First-principles data

## Ir3Pt (space group I4/mmm)
PET-MAD-S 1.6 (machine-learned potential) results
formation energy per atom: 0.1 eV per atom

## MnSbTe (space group P3m1), 2D form, 1 layer
HSE06 results
remark: doubtful: it includes the strain energy of another functional's geometry
formation energy per atom: 0.0 eV per atom

## NbPt₂SeS₂Te₃ (space group Cm)
rev-vdW-DF2 results
formation energy per atom: -0.4 eV per atom

## SnGe₂Si₂C (space group Cm)
HSE06 results
remark: doubtful: it includes the strain energy of another functional's geometry
formation energy per atom: 0.4 eV per atom